DFT results

| Compound | Symmetry | Theory | Energy offset ΔE to the next same-spin valence band [eV] |
|---|---|---|---|
| Sr7Mn4O15 | P21/c, monoclinic | r2SCAN+U | 0.00 |